Simulation summary

crystal  symmetry  system  functional  remark  result
θ-TaN  -  Al substituting for Ta (Al_{Ta}), 1 in 18  PET-OMAD-S (machine-learned potential)  -  energy of substitution 1.66 eV
BaPt2P  I41/amd  S substituting for P (S_{P}), 1 in 8  DFT (PBEsol)  -  energy of substitution -0.19 eV
Y3Zn2Al7  R-3m  neutral Al antisite on the Zn site (Al_{Zn}), 48-atom cell  r2SCAN meta-GGA  -  mean outward relaxation of the nearest neighbours around the defect 0.038 Å; maximum displacement of a host atom from its unrelaxed position 0.042 Å
pyrite-type LiO2  -  -  HSE06 hybrid DFT  doubtful: the cells may be in different spin or electronic states, so their differences needn't come from the stated change  calculated energy band gap 0.00 eV
Co2Ga2Ge  P-3m1  (10-10) facet, 6.8 Å film  WC  -  vacuum work function 4.57 eV
Zr4GeSi  P4/mcc  neutral Ge antisite on the Si site (Ge_{Si}), 24-atom cell  HSE06 hybrid DFT  -  DOS within ~0.4 eV of EF 0.388 states/eV per atom
Ir4CoAl5  P4/mmm  (101) facet, 11.6 Å film  DFT-LDA  doubtful: it includes the strain energy of another functional's geometry  γ_surf 3.41 J m-2
Sr4PbS5  I4/mmm  (100) facet, 6.3 Å film  GAM  -  IP 3.73 eV